formula, system, method, shortest center-to-ligand Ir-C distance [Å], maximum Ir–C distance (central atom to ligand) [Å], C–Ir–C interatomic angle [degrees], smallest C-Ir-MeCp angle [degrees], largest C-Ir-MeCp angle [degrees]
gaseous Ir(MeCp)(CO)2⁻, "doublet, anion of: dicarbonyl(methylcyclopentadienyl)iridium", ωB97X-D3(BJ), 1.814, 2.666, 98, 126, 136